| Compound | Symmetry | System | Method | Result |
|---|---|---|---|---|
| ilmenite-type ZnSnO$_3$ | R-3 | (0001) facet, 9.4 Å thin film | HSE06@PBE | electron affinity 4.3 eV |
| PdCu$_4$In | F-43m | gallium incorporated on the indium sublattice ($\mathrm{Ga_{In}}$), 1/4 substitution | HSE06 | substitution energy 0.4 eV |